In4Te2SeS (Pm) | HSE06+D3(BJ) (remark: doubtful: it includes the strain energy of another functional's geometry) | energy of mixing from In4Se3S and In4Te3S in the Pm structure: -0.867 meV/atom